| crystal | space group | system | theory | remark | formation energy [eV per atom] |
|---|---|---|---|---|---|
| Sn2SbAsTe5 | P3m1, trigonal | - | PBE | doubtful: it includes the strain energy of another functional's geometry | -0.15 |
| AgIn4 | Ccce, orthorhombic | - | MS2 | doubtful: it includes the strain energy of another functional's geometry | 0.02 |
| ordered Ba0.5Sr0.5TiO3 | Imm2, orthorhombic | - | PBE | - | -3.12 |
| Ru3PtNiSi5 | P4mm, tetragonal | - | optB86b-vdW | doubtful: it includes the strain energy of another functional's geometry | -0.43 |
| PbSn | R-3m | started as R3m | PET-OMAD-S (machine-learned potential) | doubtful: it relaxed to a cell whose proportions differ from the given one's by over 8% | 0.10 |
| InGaAl2O6 | R3 | - | PBE+D3(BJ) | doubtful: it includes the strain energy of another functional's geometry | -2.33 |
| AgCuAl2S4 | I-4, tetragonal | - | PET-MAD-S 1.6 (machine-learned potential) | - | -0.95 |
| cubic RbPbI3 | Pm-3m, cubic | - | r2SCAN | - | -1.24 |
| Ni5Au3 | I4/mmm, tetragonal | - | PBE | - | 0.12 |
| ScBN2 | P-6m2 | - | rev-vdW-DF2 | - | -0.04 |
| HfSnSi4Ge6 | C222, orthorhombic | - | SevenNet-l3i5 (machine-learned potential) | - | 0.12 |
| RbLiSO4 | P6_3, hexagonal | - | PBEsol+D3 | - | -2.02 |